{"compound": "a single Sn adatom on bare TiN(100)", "method": "transition-state theory on RPBE with r2SCAN+rVV10's prefactor", "remark": "the same calculation in r2SCAN+rVV10 missed its lab check on barriers; the program warned about an electronic state", "single-path hopping rate in the most favorable direction at 25 °C [s⁻¹]": 45, "single-path hopping rate in the most favorable direction at 100 °C [s⁻¹]": 5900, "single-path hopping rate in the most favorable direction at 250 °C [s⁻¹]": 1.5e+06, "single-path hopping rate in the most favorable direction at 400 °C [s⁻¹]": 3.4e+07}
{"compound": "hydroxylated (101) surface of α-cristobalite SiO2, 4.9 OH nm⁻², all single silanols", "system": "reaction O-Hf(C5H5)(NMe2)2* + O3 → O-Hf(C5H5)(NMe2)(NMeCH2-OOOH)* (oxidant's insertion; following O-H* + HfCp(NMe2)3 → O-Hf(C5H5)(NMe2)2* + HNMe2; the grafted Hf is bonded to one O of the surface), surface cell area 1.63 nm²", "method": "r2SCAN+rVV10", "remark": "not checked against measurements; an electron probably moves on adsorption; the surface has already gained unpaired spins", "energy of adsorption before reaction, with negative values for bound states [eV]": -1.22}
{"compound": "clean W(110) surface after addition of 3.5 O/nm²", "system": "recoil ejection of O from the surface, primary knock-on atom O in the topmost position, 3 O–W bonds to the slab, directed along the normal toward vacuum, 0.85 nm² cell, 0 K", "method": "r2SCAN+rVV10 on r2SCAN geometries", "remark": "the same calculation in r2SCAN missed its lab check on differences between elements' cohesive energies", "energy cost of removing a neutral oxygen atom with all atomic positions fixed [eV]": 7.59}
{"compound": "rhombohedral palladium phosphide Pd15P2", "space_group": "R-3", "system": "DFT-r2SCAN optimised crystal structure", "method": "LAK", "Fermi velocity averaged over the Fermi surface [×10⁵ m/s]": 4.50}
{"compound": "La substituted at the Ta position in non-crystalline TaN", "system": "averaged over sites", "method": "PBEsol on r2SCAN geometries", "remark": "not checked against measurements; a learned potential made the glass", "formation energy of the substitutional atom, bulk La and Ta references [eV]": 1.05}
{"compound": "unsupported 6-cation-layer Hf0.5Zr0.5O2 (110) slab cleaved from the tetragonal P42/nmc phase", "system": "Miller indices referred to a 3.6 × 3.6 × 5.2 Å cell, alternating Hf and Zr planes, 1 O each replaced by 2 Cl per surface per 26 Å² cell", "method": "r2SCAN+rVV10", "remark": "not checked against measurements; the film left that phase as it relaxed, and what it became depends on the search; the k-mesh can miss a band edge", "mean ionization potential (IP) of the top and bottom surfaces [eV]": 7.70, "mean electron affinity of the two faces [eV]": 4.38, "calculated energy band gap (counting any surface states) [eV]": 3.32}
{"compound": "gaseous TeS", "system": "name: tellurium monosulfide", "method": "ωB97M-V//ωB97X-D3(BJ)", "remark": "the singlet is spin-contaminated, so the true gap is probably about twice this", "electronic energy difference (singlet minus triplet) [eV]": 0.22}
{"compound": "gas-phase reaction AlCl2(NHMe) → AlHCl2 + HN=CH2", "method": "CCSD(T)//PBE0-D3(BJ)", "remark": "not checked against measurements; the saddle lies below the separated products", "ΔH‡ (298 K), one step [kJ/mol]": 171.1}
{"compound": "bare wurtzite ZnO(10-10)", "method": "HSE06//r2SCAN+rVV10", "remark": "a thin slab's edges, which may be those of its other face", "E_VBM vs. vacuum level [eV]": -6.70, "CBM energy relative to vacuum [eV]": -4.16}
{"compound": "(010)-oriented 180° domain boundary in polar orthorhombic ZrO2, space group Pca2_1", "system": "no reversal of the tetragonal pattern, no shift of the polar layers, a strained 0% and b strained -3% in the plane normal to the polar axis", "method": "PBEsol", "remark": "not checked against measurements", "domain wall formation energy (DWE) [mJ/m²]": 394.7, "domain-wall migration barrier for a one-step shift of the whole wall, with O staying in its cation tetrahedron [mJ/m²]": 22.4, "polarization jump across the domain wall, O kept within its cation tetrahedron [μC/cm2]": 121.6}
{"compound": "uncovered Cu(110) substrate", "system": "recoil ejection of Cu from the surface, kick 25° from the outward normal at a random open azimuth to the Cu atom, which has 7 Cu-Cu bonds to the surface and is outermost, 0.72 nm² cell at 0 K", "method": "r2SCAN", "mean length of its Cu-Cu bonds to the surface (before the kick) [Å]": 2.48, "Bader charge on the kicked Cu atom before the kick [e]": -0.01, "average net atomic charge (Bader) per Cu atom bonded to it before the recoil is applied [e]": -0.01}
{"compound": "gas-phase reaction SiH2I2 → SiI2 + H2", "method": "r2SCAN-D4//PBE0-D3(BJ)", "remark": "the same calculation in ωB97M-V missed its lab check", "ΔH‡ (298 K), one step [kJ/mol]": 247.0}
{"compound": "O vacancy near the interface of the (001) face of monoclinic HfO2 on amorphous SiO2", "system": "6.0 Å into the amorphous SiO2 from interface 1, total charge 0, reaction: Si-Si + H2 → Si-H + H-Si", "method": "r2SCAN + transition-state theory with a kT/h prefactor", "remark": "one path at one site in one model; an end point may not be fully relaxed; the path dips below its start; the reactants have a lower arrangement; not checked against measurements", "log10 of the zero-point-energy-corrected forward reaction frequency in Hz (s⁻¹) at 125 °C": -18.1, "log10 of the zero-point-energy-corrected forward reaction frequency in Hz (s⁻¹) at 400 °C": -5.2}
{"compound": "gas-phase reaction BH2(iPr) → BH3 + propene", "method": "ωB97M-V//PBE0-D3(BJ)", "remark": "not checked against measurements", "298 K reaction enthalpy [kJ/mol]": 126.4, "reaction free energy at 298 K and 1 bar [kJ/mol]": 83, "reaction free energy at 500 K and 1 bar [kJ/mol]": 54, "reaction free energy at 700 K and 1 bar [kJ/mol]": 25}
{"compound": "the gas-phase ion-pair formation e⁻ + SeOF2 → SeF2⁺ + O⁻ + e⁻", "method": "B2GP-PLYP-D3(BJ)//ωB97X-D3(BJ)", "remark": "not checked against measurements", "0 K thermochemical threshold energy [eV]": 12.92}
{"compound": "amorphous In-Ga-Zn oxide (In:Ga:Zn = 1:3:2)", "system": "O atom (neighbours Ga at 1.86 Å (which has 4 O), Zn at 1.89 Å (3 O), Ga at 1.99 Å (5 O); 2.43 Å from the defect) at interstitial H (charge 0; as H on metal; nearest metals Zn at 1.7 Å, Zn at 1.9 Å, Zn at 2.7 Å, In at 2.8 Å and Zn at 2.8 Å)", "method": "LAK on r2SCAN geometries", "remark": "a learned potential made the glass; this form is never the stable one in HSE06", "s-orbital spin population in the atom's PAW sphere [electrons]": 0.003, "atomic p spin population (PAW sphere) [electrons]": 0.090}
{"compound": "nitrogen substituting for oxygen in amorphous indium gallium oxide with In:Ga = 1:1", "system": "O site, originally CN = 3 with r(O–Ga) = 1.84, 1.86 Å and r(O–In) = 2.08 Å", "method": "HSE06", "remark": "a learned potential made the glass; not checked against measurements, and a related check on crystals missed; a single hole may be bound too weakly; one site in one model", "donor level (+1/0) below Ec [eV]": 0.41, "acceptor level (0/-1) below Ec [eV]": 0.44, "donor level (+1/0) above Ev [eV]": 2.22, "acceptor level (0/-1) above Ev [eV]": 2.19}
{"compound": "reaction Ta(NH2)Cp(CO)* → TaCp(CO)* + NH2* on N-terminated ε-TaN(10-11)", "method": "RPBE//rev-vdW-DF2", "intrinsic activation energy of the surface step, from the adsorbed reactant [eV]": 0.71}
{"compound": "single Ir atom on freestanding pristine monolayer 1T-ZrS2", "system": "transition-state structure for through-plane migration across the sheet", "method": "r2SCAN+rVV10", "distance of the atom from the monolayer mid-plane [angstrom]": 0.17, "net atomic charge of Ir from Bader analysis [e]": -0.21, "Hirshfeld-partitioned spin magnetization on Ir [Bohr magnetons]": 0.24, "total magnetic moment [Bohr magnetons]": 1, "minimum Ir–S distance [angstrom]": 2.37, "minimum Ir–Zr distance [angstrom]": 2.53}
{"compound": "HfOF2 in the amorphous phase", "system": "ligand transfer F* + AlCl(CH3)2 → CH3* + AlFCl(CH3), which hands CH3 to a top Hf atom (originally bonded to 6 F), surface unit cell of 1.39 nm²", "method": "transition-state theory on HSE06-D3(BJ)//r2SCAN+rVV10", "remark": "r2SCAN+rVV10 missed its lab check on barriers; a higher saddle may lie on the way; a lower path may exist; one site of one small amorphous model; the barrier may be largely the molecule's release from another site; the products lie above the transition state", "common logarithm of the elementary-step rate constant in s⁻¹ at 150 °C, referenced to the adsorbed state": -4.1, "common logarithm of the elementary-step rate constant in s⁻¹ at 250 °C, referenced to the adsorbed state": -1.0, "common logarithm of the elementary-step rate constant in s⁻¹ at 350 °C, referenced to the adsorbed state": 1.0}
{"compound": "(0001) face of ruthenium with 25% of its hcp hollows filled by oxygen in a 2×2 superstructure", "system": "Br atom (bonded to 3 Ru of the surface; one of 2 alike) of reacted Br2 (split into 2 × Br (on Ru)), adsorption density 0.99 nm⁻²", "method": "RPBE ΔSCF on r2SCAN+rVV10 geometries", "remark": "not checked against measurements; other products may be lower", "Br 3d5/2 core-level shift vs. Br-bonded Br in gaseous Br2 (adsorbate-free surface work function added to the binding energy) [eV]": -3.35}
{"compound": "diamond cubic elemental silicon", "system": "nitrogen on a lattice site complexed with zinc on a lattice site (NSi–ZnSi), most stable geometry for each charge state", "method": "HSE06", "E_f(strained) − E_f(unstrained) for q = -1 at EF = E_VBM, hydrostatic ΔV/V0 = -1.5% [meV]": -199, "E_f(strained) − E_f(unstrained) for q = -1 at EF = E_VBM, hydrostatic ΔV/V0 = +1.5% [meV]": 168, "formation energy shift for q = -1 at EF = EV under -2% in-plane biaxial strain on (001), energetically preferred orientation [meV]": -464, "formation energy shift for q = -1 at EF = EV under +2% in-plane biaxial strain on (001), energetically preferred orientation [meV]": 84, "strain-induced shift in formation energy for the lowest-energy defect orientation, uniaxial stress along [110], -1% strain, q = -1, EF = E_VBM [meV]": -168, "strain-induced shift in formation energy for the lowest-energy defect orientation, uniaxial stress along [110], +1% strain, q = -1, EF = E_VBM [meV]": 1}
{"compound": "an isolated pair of neutral Zr and Ru atoms", "system": "lowest electronic state found, classical scattering by the repulsive part of the potential, by centre-of-mass energy", "method": "scalar-relativistic ωB97M-V", "remark": "not checked against measurements", "momentum transfer cross-section σmt at a collision energy of 100 eV [Å²]": 4.35, "momentum transfer cross-section σmt at a collision energy of 300 eV [Å²]": 2.96, "momentum transfer cross-section σmt at a collision energy of 1000 eV [Å²]": 1.74, "momentum transfer cross-section σmt at a collision energy of 3000 eV [Å²]": 0.916}
{"compound": "wurtzite AlN containing 33.3 at.% indium relative to total cations", "system": "(0001) film, equibiaxial strain -3%, one SQS realization (Al32In16N48), lowest unconstrained path found for polarization switching in 48 f.u.", "method": "r2SCAN+rVV10", "average volume per cation in the transition-state structure [Å3]": 23.57, "c/a ratio at the saddle point": 1.751, "calculated energy band gap (at the transition state) [eV]": 2.03}
{"compound": "the reaction CHNH* → HCN* + H* on Si-terminated CoSi2(111)", "method": "RPBE//rev-vdW-DF2", "remark": "not checked against measurements", "reaction energy E_rxn, non-interacting separate adsorbates [eV]": 0.24}
{"compound": "removal of one oxygen atom from an isolated FeOBr molecule to leave FeBr", "method": "B2GP-PLYP-D3(BJ)//ωB97X-D3(BJ)", "remark": "not checked against measurements; a ground state's spin is unsure", "bond dissociation energy at 0 K [eV]": 4.67}
{"compound": "dissociation of adsorbed CH3C(C)C(CH)CH3 into adsorbed CH3C(C)C(C)CH3 and adsorbed H on the Ru/Si-terminated (110) surface of CsCl-type RuSi", "method": "RPBE//rev-vdW-DF2", "remark": "not checked against measurements", "reaction energy E_rxn, non-interacting separate adsorbates [eV]": 0.04}
{"compound": "L12 TaRh3", "method": "r2SCAN", "remark": "not checked against measurements", "AFS (sum of spin-up and spin-down) [Å⁻²]": 30.6, "Fermi velocity averaged over the Fermi surface [×10⁵ m/s]": 6.48, "g(EF), electronic density of states per atom at the Fermi level [states/(eV atom)]": 0.465}
{"compound": "InAs (space group F-43m) doped with C to 1.1×10²¹ cm⁻³ (6.25% substitution of As)", "system": "periodic dopant array, charge state q = 0, cell fixed to the undoped r2SCAN+rVV10 lattice, no SOC", "method": "TASK on r2SCAN geometries", "remark": "not checked against measurements", "ΔEV on doping (host-core aligned) [eV]": 0.058, "valence-band-edge spectral weight after doping [%]": 97, "percentage contribution of carbon to the valence band maximum (VBM) [%]": 4.2, "change in CBM energy due to doping, with the host atom cores as reference [eV]": -0.134, "unfolded weight at the conduction band edge Ec [%]": 96, "carbon character of the conduction band edge [%]": 4.7}
{"compound": "an isolated pair of neutral S and Ni atoms", "system": "lowest electronic state found, relative to the separate atoms", "method": "scalar-relativistic LDA", "remark": "not checked against measurements", "interaction energy at a separation of 0.2 Å [eV]": 8513.5, "interaction energy at a separation of 0.25 Å [eV]": 5326.2, "interaction energy at a separation of 0.3 Å [eV]": 3476.2, "interaction energy at a separation of 0.35 Å [eV]": 2334.5, "interaction energy at a separation of 0.4 Å [eV]": 1613.5, "interaction energy at a separation of 0.45 Å [eV]": 1153.0}
{"compound": "hydroxylated α-Al2O3(0001) (15.3 bridging OH/nm²)", "system": "band of the symmetric C-H stretch of CH3 bonded to Si (3 modes per cell) at the reacting site after the step O-H* + SiMe3(NMe2) → O-SiMe3* + HNMe2, 1.4 nm² supercell", "method": "PBEsol", "remark": "not checked against measurements; the product may have lower forms", "IR intensity per cell from the dynamic dipole normal to the surface [km/mol]": 9.9}
{"compound": "interstitial H in amorphous In-Zn oxide (In:Zn = 5:1)", "system": "174-atom sample no. 6", "method": "DD-PBE0", "remark": "a learned potential made the glass; the activation energy is too high, to judge by measurements", "long-range Em from the lowest-energy site in the +1 charge state [eV]": 1.29}